Relaxed structures from a DFT study of acetic acid adsorbed on hydroxylated MgO(111), with 13.1 bridging OH per nm²

They can include metastable forms and reference structures, such as a clean host or a free molecule. Learned potentials proposed many of the starting structures, and made any amorphous part.

A slab (C2H28Mg36O50), relaxed in r2SCAN+rVV10 with the first 36 atoms held:
116
Lattice="10.2758 0 0 -5.1379 8.8991 0 0 0 30" pbc="T T F"
H 0.854 1.482 5
H 5.992 1.482 5
H 3.423 2.966 5
H 8.561 2.966 5
H 0.854 4.449 5
H 5.992 4.449 5
H -1.714 5.932 5
H 3.423 5.932 5
H 0.854 7.415 5
H 5.992 7.415 5
H -1.714 8.898 5
H 3.424 8.898 5
O 0.855 1.48 5.954
O 5.993 1.48 5.954
O 3.424 2.963 5.954
O 8.562 2.963 5.954
O 0.855 4.446 5.954
O 5.993 4.446 5.954
O -1.714 5.929 5.954
O 3.424 5.929 5.954
O 0.855 7.412 5.954
O 5.993 7.412 5.954
O -1.714 8.896 5.954
O 3.424 8.896 5.954
Mg 2.567 1.48 7.016
Mg 7.705 1.48 7.016
Mg -0.002 2.963 7.016
Mg 5.136 2.963 7.016
Mg 2.567 4.446 7.016
Mg 7.705 4.446 7.016
Mg -0.002 5.93 7.016
Mg 5.136 5.93 7.016
Mg -2.57 7.413 7.016
Mg 2.567 7.413 7.016
Mg -0.002 8.896 7.016
Mg 5.136 8.896 7.016
O 4.279 1.48 8.236
O 9.418 1.479 8.236
O 1.711 2.962 8.235
O 6.849 2.964 8.235
O -0.858 4.447 8.233
O 4.277 4.445 8.232
O 1.709 5.93 8.236
O 6.849 5.931 8.233
O -0.858 7.413 8.236
O 4.279 7.415 8.233
O -3.426 8.895 8.237
O 1.712 8.897 8.235
Mg 3.421 0.002 9.448
Mg 8.562 2.958 9.447
Mg 0.858 4.443 9.447
Mg 5.985 4.44 9.438
Mg -1.714 5.932 9.433
Mg 3.422 5.93 9.45
Mg 0.863 7.416 9.444
Mg 5.988 7.418 9.443
Mg 0.855 1.48 9.455
Mg 5.995 1.481 9.453
Mg 3.421 2.963 9.454
Mg 3.425 8.896 9.455
O 5.13 5.928 10.637
O 2.566 1.478 10.667
O 7.707 1.483 10.664
O -0.002 2.966 10.653
O 5.137 2.964 10.659
O 2.562 4.447 10.665
O -2.565 4.455 10.654
O -0.011 5.929 10.662
O -2.564 7.408 10.669
O 2.567 7.412 10.662
O 0.002 8.897 10.655
O 5.14 8.892 10.665
Mg -0.863 4.453 11.843
Mg 6.817 5.901 11.814
Mg -0.822 7.418 11.836
Mg -0.862 1.491 11.893
Mg 4.275 1.474 11.881
Mg 1.7 2.97 11.899
Mg 6.842 2.962 11.899
Mg 4.28 4.438 11.886
Mg 1.722 5.927 11.895
Mg 4.29 7.41 11.887
Mg -3.437 8.895 11.899
Mg 1.721 8.896 11.896
O 0.852 1.481 12.945
O 5.982 1.47 12.942
O 3.415 2.949 12.943
O -1.713 2.998 12.927
O 5.99 4.447 12.929
O 0.814 4.466 12.938
O 3.435 5.926 12.943
O -4.25 7.377 12.947
O 0.854 7.408 12.93
O -1.715 8.846 12.949
O 3.436 8.896 12.942
O -1.761 5.986 13.091
H -2.201 6.751 13.493
H 3.485 0.113 13.888
H 0.831 1.467 13.899
H 6.019 1.548 13.892
H 3.468 3.03 13.893
H -1.674 3.088 13.878
H 0.747 4.454 13.891
H 6.065 4.689 13.854
H 3.471 5.918 13.896
H 5.962 7.196 13.886
H 0.789 7.366 13.881
H 3.444 8.886 13.896
H -1.651 5.295 14.272
O -1.571 4.811 15.25
O 6.683 5.729 15.574
C -2.639 5.066 15.968
H 7.673 3.361 17.245
C 7.677 4.448 17.34
H -1.671 4.718 17.845
H 6.82 4.767 17.925

A slab (C2H28Mg36O50), relaxed in r2SCAN+rVV10 with the first 36 atoms held:
116
Lattice="10.2758 0 0 -5.1379 8.8991 0 0 0 30" pbc="T T F"
H 0.854 1.482 5
H 5.992 1.482 5
H 3.423 2.966 5
H 8.561 2.966 5
H 0.854 4.449 5
H 5.992 4.449 5
H -1.714 5.932 5
H 3.423 5.932 5
H 0.854 7.415 5
H 5.992 7.415 5
H -1.714 8.898 5
H 3.424 8.898 5
O 0.855 1.48 5.954
O 5.993 1.48 5.954
O 3.424 2.963 5.954
O 8.562 2.963 5.954
O 0.855 4.446 5.954
O 5.993 4.446 5.954
O -1.714 5.929 5.954
O 3.424 5.929 5.954
O 0.855 7.412 5.954
O 5.993 7.412 5.954
O -1.714 8.896 5.954
O 3.424 8.896 5.954
Mg 2.567 1.48 7.016
Mg 7.705 1.48 7.016
Mg -0.002 2.963 7.016
Mg 5.136 2.963 7.016
Mg 2.567 4.446 7.016
Mg 7.705 4.446 7.016
Mg -0.002 5.93 7.016
Mg 5.136 5.93 7.016
Mg -2.57 7.413 7.016
Mg 2.567 7.413 7.016
Mg -0.002 8.896 7.016
Mg 5.136 8.896 7.016
O 4.28 1.481 8.235
O 9.418 1.477 8.232
O 1.713 2.963 8.233
O 6.849 2.964 8.235
O -0.858 4.447 8.233
O 4.279 4.447 8.236
O 1.71 5.93 8.237
O 6.849 5.931 8.233
O -0.858 7.414 8.236
O 4.279 7.413 8.235
O -3.426 8.895 8.236
O 1.711 8.896 8.236
Mg 3.422 0.006 9.444
Mg 8.559 2.954 9.437
Mg 0.861 4.445 9.442
Mg 5.988 4.444 9.446
Mg -1.713 5.932 9.433
Mg 0.86 7.414 9.448
Mg 5.988 7.415 9.447
Mg 0.855 1.479 9.45
Mg 5.992 1.482 9.453
Mg 3.423 2.965 9.455
Mg 3.424 5.931 9.455
Mg 3.424 8.894 9.454
O 0 2.957 10.637
O 5.135 0.001 10.655
O 2.566 1.48 10.662
O 7.705 1.482 10.659
O 5.138 2.967 10.664
O 2.562 4.449 10.666
O -2.567 4.456 10.653
O -0.009 5.932 10.669
O 5.138 5.931 10.653
O -2.566 7.405 10.662
O 2.566 7.411 10.666
O 5.139 8.892 10.665
Mg -0.869 4.405 11.811
Mg -3.419 5.928 11.842
Mg -0.871 7.447 11.839
Mg 1.703 0.005 11.895
Mg 4.275 1.49 11.897
Mg 9.411 1.477 11.888
Mg 1.704 2.972 11.887
Mg 6.851 2.958 11.899
Mg 4.291 4.45 11.893
Mg 1.715 5.922 11.899
Mg 4.291 7.408 11.899
Mg 1.709 8.89 11.882
O 0.846 1.489 12.943
O 5.989 1.467 12.942
O 3.417 2.976 12.943
O 8.563 2.964 12.93
O 0.804 4.46 12.948
O 6.022 4.466 12.928
O 3.426 5.928 12.945
O -4.246 7.388 12.939
O 0.815 7.39 12.948
O -1.718 8.895 12.931
O 3.417 8.883 12.944
O -1.643 5.922 13.087
H -0.763 5.894 13.493
H 8.594 0.068 13.893
H 0.821 1.512 13.897
H 6.038 1.538 13.892
H 3.408 2.974 13.897
H -1.552 3.157 13.856
H 0.689 4.31 13.887
H 6.078 4.546 13.879
H 3.424 5.906 13.899
H -4.224 7.324 13.892
H 0.919 7.52 13.888
H -1.723 8.816 13.882
H -2.305 5.702 14.27
O -2.761 5.553 15.253
O -0.972 4.239 15.581
C -2.004 4.766 15.981
H 6.706 4.275 17.359
C -2.52 4.57 17.382
H -1.927 3.825 17.904
H -2.469 5.52 17.918

A slab (C2H28Mg36O50), relaxed in r2SCAN+rVV10 with the first 36 atoms held:
116
Lattice="10.2758 0 0 -5.1379 8.8991 0 0 0 30" pbc="T T F"
H 0.854 1.482 5
H 5.992 1.482 5
H 3.423 2.966 5
H 8.561 2.966 5
H 0.854 4.449 5
H 5.992 4.449 5
H -1.714 5.932 5
H 3.423 5.932 5
H 0.854 7.415 5
H 5.992 7.415 5
H -1.714 8.898 5
H 3.424 8.898 5
O 0.855 1.48 5.954
O 5.993 1.48 5.954
O 3.424 2.963 5.954
O 8.562 2.963 5.954
O 0.855 4.446 5.954
O 5.993 4.446 5.954
O -1.714 5.929 5.954
O 3.424 5.929 5.954
O 0.855 7.412 5.954
O 5.993 7.412 5.954
O -1.714 8.896 5.954
O 3.424 8.896 5.954
Mg 2.567 1.48 7.016
Mg 7.705 1.48 7.016
Mg -0.002 2.963 7.016
Mg 5.136 2.963 7.016
Mg 2.567 4.446 7.016
Mg 7.705 4.446 7.016
Mg -0.002 5.93 7.016
Mg 5.136 5.93 7.016
Mg -2.57 7.413 7.016
Mg 2.567 7.413 7.016
Mg -0.002 8.896 7.016
Mg 5.136 8.896 7.016
O 4.279 1.48 8.236
O 9.417 1.479 8.233
O 1.71 2.963 8.234
O 6.849 2.963 8.235
O -0.858 4.447 8.234
O 4.28 4.446 8.235
O 1.711 5.931 8.234
O 6.85 5.928 8.237
O -0.858 7.414 8.235
O 4.28 7.412 8.234
O -3.427 8.896 8.233
O 1.711 8.897 8.236
Mg 0.86 1.48 9.44
Mg 5.988 1.479 9.448
Mg 8.561 2.966 9.436
Mg 0.858 4.449 9.445
Mg 5.99 4.446 9.449
Mg -1.714 5.935 9.446
Mg 5.993 7.412 9.449
Mg 3.42 8.887 9.44
Mg 3.425 2.964 9.452
Mg 3.423 5.928 9.453
Mg 0.854 7.413 9.453
Mg -1.715 8.897 9.454
O 5.137 0 10.665
O 2.564 1.482 10.663
O 7.707 1.487 10.659
O -0.009 2.959 10.655
O 5.139 2.963 10.659
O 2.566 4.447 10.659
O 7.711 4.435 10.666
O -0.002 5.932 10.654
O 5.137 5.929 10.66
O -2.572 7.415 10.659
O 2.567 7.415 10.662
O 5.136 8.895 10.65
Mg 9.407 1.457 11.814
Mg 1.703 0.009 11.889
Mg 4.285 1.485 11.894
Mg 1.713 2.969 11.878
Mg 6.858 2.955 11.866
Mg 4.29 4.444 11.89
Mg -0.852 4.471 11.85
Mg 1.71 5.923 11.896
Mg 6.846 5.936 11.879
Mg -0.864 7.419 11.892
Mg 4.276 7.41 11.889
Mg 1.705 8.89 11.891
O 3.412 0.009 12.944
O 8.563 0.015 12.925
O 0.803 1.51 12.945
O 6.011 1.492 12.938
O 3.421 2.964 12.942
O 0.84 4.439 12.939
O 6.022 4.431 12.935
O -1.718 5.93 12.931
O 3.429 5.926 12.943
O 0.851 7.412 12.942
O 5.99 7.42 12.939
O -1.671 2.998 13.072
H -0.896 2.754 13.604
H 8.594 0.078 13.877
H 0.88 1.5 13.898
H 6.049 1.544 13.89
H 3.397 2.985 13.895
H 0.772 4.346 13.889
H 6.028 4.455 13.89
H -1.768 5.85 13.881
H 3.403 5.914 13.897
H 0.845 7.377 13.895
H 5.994 7.399 13.893
H -1.702 8.889 13.898
H 8.065 3.564 14.253
O 7.841 3.932 15.24
O -0.335 3.231 15.607
C -1.379 3.738 16.001
C -1.572 4.207 17.417
H -1.815 5.271 17.422
H 7.855 3.687 17.863
H -0.675 4.027 18.001

A slab (C2H28Mg36O50), relaxed in r2SCAN+rVV10 with the first 36 atoms held:
116
Lattice="10.2758 0 0 -5.1379 8.8991 0 0 0 30" pbc="T T F"
H 0.854 1.482 5
H 5.992 1.482 5
H 3.423 2.966 5
H 8.561 2.966 5
H 0.854 4.449 5
H 5.992 4.449 5
H -1.714 5.932 5
H 3.423 5.932 5
H 0.854 7.415 5
H 5.992 7.415 5
H -1.714 8.898 5
H 3.424 8.898 5
O 0.855 1.48 5.954
O 5.993 1.48 5.954
O 3.424 2.963 5.954
O 8.562 2.963 5.954
O 0.855 4.446 5.954
O 5.993 4.446 5.954
O -1.714 5.929 5.954
O 3.424 5.929 5.954
O 0.855 7.412 5.954
O 5.993 7.412 5.954
O -1.714 8.896 5.954
O 3.424 8.896 5.954
Mg 2.567 1.48 7.016
Mg 7.705 1.48 7.016
Mg -0.002 2.963 7.016
Mg 5.136 2.963 7.016
Mg 2.567 4.446 7.016
Mg 7.705 4.446 7.016
Mg -0.002 5.93 7.016
Mg 5.136 5.93 7.016
Mg -2.57 7.413 7.016
Mg 2.567 7.413 7.016
Mg -0.002 8.896 7.016
Mg 5.136 8.896 7.016
O 4.279 1.481 8.233
O 9.417 1.48 8.236
O 1.711 2.962 8.236
O 6.849 2.963 8.234
O -0.858 4.445 8.235
O 4.28 4.447 8.234
O 1.711 5.929 8.234
O 6.85 5.931 8.237
O -0.858 7.412 8.234
O 4.28 7.413 8.235
O -3.427 8.896 8.234
O 1.71 8.896 8.234
Mg 0.85 1.481 9.448
Mg 5.998 1.481 9.441
Mg 3.42 2.972 9.44
Mg 5.993 4.447 9.449
Mg -1.715 5.924 9.445
Mg 0.859 7.41 9.445
Mg 5.99 7.413 9.448
Mg -1.714 8.893 9.436
Mg 8.561 2.962 9.454
Mg 0.854 4.447 9.453
Mg 3.423 5.931 9.453
Mg 3.425 8.895 9.452
O 5.129 0.001 10.655
O 2.569 1.474 10.659
O 7.702 1.478 10.663
O -0.001 2.96 10.665
O 5.136 2.965 10.651
O 2.567 4.445 10.662
O 7.704 4.444 10.659
O -0.002 5.927 10.654
O 5.137 5.931 10.66
O -2.565 7.424 10.665
O 2.565 7.413 10.659
O -5.137 8.896 10.658
Mg 4.269 1.504 11.815
Mg -0.852 7.388 11.849
Mg 1.721 0.004 11.865
Mg 9.423 1.475 11.894
Mg 1.705 2.97 11.892
Mg 6.841 2.952 11.889
Mg -0.865 4.441 11.892
Mg 4.276 4.449 11.89
Mg 1.709 5.936 11.896
Mg 6.846 5.923 11.88
Mg 4.29 7.416 11.891
Mg 1.713 8.89 11.879
O 5.941 1.45 12.946
O 0.874 1.468 12.938
O 3.425 2.947 12.925
O 8.55 2.951 12.944
O 0.85 4.447 12.942
O 5.99 4.439 12.939
O -1.718 5.929 12.931
O 3.429 5.934 12.943
O -4.253 7.429 12.935
O 0.839 7.421 12.938
O 3.421 8.895 12.941
O -1.668 8.863 13.073
H 4.255 0.189 13.597
H 0.91 1.414 13.89
H 6.023 1.463 13.899
H 3.454 2.881 13.877
H -1.701 2.972 13.898
H 0.844 4.483 13.895
H 5.994 4.462 13.893
H 3.402 5.947 13.897
H -1.763 6.011 13.881
H -4.244 7.408 13.89
H 0.766 7.508 13.889
H 3.397 8.872 13.895
H -2.218 8.32 14.256
O -2.455 7.961 15.244
O -0.327 8.574 15.607
C -1.392 8.115 16.004
C -1.609 7.685 17.43
H -2.125 6.726 17.465
H -2.255 8.415 17.922
H -0.661 7.634 17.956

A slab (C2H28Mg36O50), relaxed in r2SCAN+rVV10 with the first 36 atoms held:
116
Lattice="10.2758 0 0 -5.1379 8.8991 0 0 0 30" pbc="T T F"
H 0.854 1.482 5
H 5.992 1.482 5
H 3.423 2.966 5
H 8.561 2.966 5
H 0.854 4.449 5
H 5.992 4.449 5
H -1.714 5.932 5
H 3.423 5.932 5
H 0.854 7.415 5
H 5.992 7.415 5
H -1.714 8.898 5
H 3.424 8.898 5
O 0.855 1.48 5.954
O 5.993 1.48 5.954
O 3.424 2.963 5.954
O 8.562 2.963 5.954
O 0.855 4.446 5.954
O 5.993 4.446 5.954
O -1.714 5.929 5.954
O 3.424 5.929 5.954
O 0.855 7.412 5.954
O 5.993 7.412 5.954
O -1.714 8.896 5.954
O 3.424 8.896 5.954
Mg 2.567 1.48 7.016
Mg 7.705 1.48 7.016
Mg -0.002 2.963 7.016
Mg 5.136 2.963 7.016
Mg 2.567 4.446 7.016
Mg 7.705 4.446 7.016
Mg -0.002 5.93 7.016
Mg 5.136 5.93 7.016
Mg -2.57 7.413 7.016
Mg 2.567 7.413 7.016
Mg -0.002 8.896 7.016
Mg 5.136 8.896 7.016
O 4.28 1.481 8.234
O 9.419 1.478 8.237
O 1.711 2.965 8.235
O 6.849 2.962 8.234
O -0.858 4.447 8.234
O 4.28 4.447 8.236
O 1.71 5.93 8.236
O 6.848 5.929 8.233
O -0.859 7.413 8.234
O 4.28 7.413 8.235
O -3.427 8.897 8.234
O 1.711 8.896 8.235
Mg 3.427 -0.001 9.445
Mg 0.855 1.486 9.446
Mg 8.562 2.963 9.449
Mg 5.989 4.438 9.44
Mg -1.709 5.929 9.44
Mg 3.419 5.929 9.448
Mg 5.992 7.416 9.436
Mg 3.421 8.896 9.449
Mg 5.992 1.479 9.453
Mg 3.423 2.963 9.453
Mg 0.854 4.447 9.453
Mg 0.856 7.414 9.452
O 2.567 1.483 10.654
O 7.706 1.479 10.66
O -0.003 2.965 10.659
O 5.136 2.965 10.662
O 2.568 4.45 10.665
O 7.705 4.445 10.65
O -0.005 5.931 10.663
O 5.138 5.936 10.659
O -2.578 7.409 10.655
O 2.57 7.412 10.659
O -0.003 8.896 10.659
O 5.142 8.885 10.665
Mg 6.838 5.906 11.814
Mg 1.717 0.021 11.85
Mg 4.279 1.474 11.896
Mg 9.415 1.486 11.88
Mg 1.704 2.969 11.892
Mg 6.845 2.961 11.889
Mg 4.274 4.44 11.891
Mg -0.866 4.458 11.889
Mg 1.716 5.934 11.894
Mg -0.856 7.419 11.878
Mg 4.289 7.405 11.866
Mg 1.721 8.893 11.891
O 0.851 1.48 12.931
O 5.998 1.476 12.943
O 3.42 2.963 12.942
O 8.559 2.971 12.939
O 0.843 4.459 12.944
O 5.994 4.464 12.925
O 3.443 5.941 12.938
O -1.766 5.96 12.945
O 0.852 7.414 12.942
O -1.729 8.888 12.939
O 3.454 8.88 12.935
O -4.239 7.447 13.072
H -3.462 7.206 13.602
H 8.598 0.004 13.89
H 0.803 1.4 13.881
H 5.972 1.464 13.897
H 3.413 2.927 13.895
H 8.563 2.949 13.893
H 0.867 4.439 13.898
H 6.025 4.528 13.877
H -1.688 5.949 13.898
H 3.48 5.994 13.89
H 0.827 7.435 13.895
H -1.799 8.796 13.889
H 5.496 8.009 14.253
O 5.269 8.375 15.24
O -2.902 7.691 15.606
C -3.951 8.186 16.002
H 0.64 0.77 17.443
C -4.153 8.634 17.424
H 5.339 8.03 17.884
H -3.231 8.532 17.988
